Simulation summary

2H-aluminum nitride, substitutional Ga impurity at the Al site next to a substitutional Zn impurity at the Al site, charge +1, spin 1, about Cs symmetry, nucleus: N with 2 Al at 1.90 Å, 1 Ga at 1.98 Å and 1 Zn at 2.11 Å, 3.25 Å from the atom with the most spin
functional: r2SCAN on HSE06 geometries
remark: in a test radical the isotropic part was over 25% off the all-electron value
a_iso(¹⁴N): 14.8 MHz
¹⁴N anisotropic hyperfine constant b (A∥ = a + 2b): 11.2 MHz

wurtzite GaN (P63mc), Be on Ga's site next to a vacancy of N, charge +1, spin 1/2, about C3v symmetry, nucleus: N with 4 Ga at 1.90 to 1.98 Å, 1.9 Å from the atom with the most spin, mean of 6 alike
functional: HSE06
remark: this charge is never the stable one
a_iso(¹⁴N): 4.26 MHz
¹⁴N anisotropic hyperfine constant b (A∥ = a + 2b): 1.27 MHz
¹⁴N nuclear quadrupole coupling constant: 0.61 MHz
EFG asymmetry parameter η: 0.49
Voronoi spin population of the atom: 0.024 electrons
s-orbital spin population in the atom's PAW sphere: 0.002 electrons

c-boron nitride, substitutional C impurity at the B site next to a substitutional Mg impurity at the B site, charge -1, spin 1/2, about C1 symmetry, nucleus: N with 1 C at 1.40 Å, 2 B at 1.50 to 1.54 Å and 1 Mg at 1.84 Å, 1.4 Å from the atom with the most spin
functional: r2SCAN on HSE06 geometries
remark: this charge is never the stable one; in a test radical the isotropic part was over 25% off the all-electron value
a_iso(¹⁴N): -6.03 MHz
¹⁴N anisotropic hyperfine constant b (A∥ = a + 2b): 1.18 MHz

disilicon dinitride oxide (Cmc2₁, orthorhombic), substitutional B impurity at the Si site next to a N-on-O antisite defect, charge 0, spin 1, about C1 symmetry, nucleus: N with 1 B at 1.55 Å and 2 Si at 1.72 to 1.73 Å, 2.53 Å from the atom with the most spin
functional: PBEsol on HSE06 geometries
a_iso(¹⁴N): 1.68 MHz
¹⁴N anisotropic hyperfine constant b (A∥ = a + 2b): 2.43 MHz
¹⁴N nuclear quadrupole coupling constant: -1.73 MHz
Voronoi spin population of the atom: 0.091 electrons

beta-silicon nitride, substitutional Ag impurity at the Si site, charge 0, spin 3/2, about Cs symmetry, nucleus: N with 2 Si at 1.67 to 1.68 Å and 1 Ag at 2.01 Å, 3.35 Å from the atom with the most spin, mean of 2 alike
functional: HSE06
a_iso(¹⁴N): 7.34 MHz
¹⁴N anisotropic hyperfine constant b (A∥ = a + 2b): 3.54 MHz
¹⁴N nuclear quadrupole coupling constant: -2.21 MHz
EFG asymmetry parameter η: 0.88
Voronoi spin population of the atom: 0.300 electrons
s-orbital spin population in the atom's PAW sphere: 0.011 electrons